Simulation summary

According to RPBE//r²SCAN+rVV10, the reaction O-H* + WF6 → O-WF5* + HF (first ligand exchange) on hydroxylated monoclinic HfO2(-111), with 2.3 terminal OH and 2.3 bridging OH per nm² (1.31 nm² cell) (remark: not checked against measurements; a surface atom is also pulled from its site; other bonds change too) has an energy change on going from the separated reactants to the separated products of -0.65 eV.